DFT results

[rev-vdW-DF2] adsorbed NH2 on Mo(110) with preadsorbed CO at 7.1 per nm², A = 1.12 nm²: minimum adsorbate–surface N–Mo distance = 2.13 Å, intramolecular N–H bond length of the adsorbed species = 1.03 Å